First-principles data

formula, system, functional, remark, O 1s XPS binding energy shift (initial-state approximation) referenced to the mean of all O sites in the defect-free film [eV], initial-state oxygen 1s core-electron binding energy minus that of the same atom without the defect [eV]
a-InGaZnO4 model prepared by cooling at 3 K/ps, "O atom (neighbours Ga at 1.81 Å (which has 4 O), Zn at 2.01 Å (4 O), In at 2.13 Å (5 O); 2.88 Å from the defect) at an O vacancy (charge 0; the missing O was bonded to 1 In and 2 Ga; nearest metals Ga at 1.5 Å, Ga at 1.7 Å, In at 2.4 Å, In at 3.2 Å and Ga at 3.6 Å)", r²SCAN, not checked against measurements; a learned potential made the glass; with the core hole its sign may differ, -0.09, 0.24
amorphous In-Ga-Zn-O (In:Ga:Zn = 3:1:2), "O atom (bonded to 4 In; 2.89 Å from the defect) at an O vacancy holding two H (charge +2; as one H on metal and a hydroxyl; the missing O was bonded to 2 In, 1 Ga and 1 Zn; nearest metals In at 2.0 Å, In at 2.2 Å, Ga at 2.2 Å, Zn at 2.9 Å and Ga at 3.4 Å)", r²SCAN, "not checked against measurements; a learned potential made the glass; without the cell's charged background, about 0.2 eV higher per unit of positive charge; with the core hole its sign may differ", 0.44, 0.10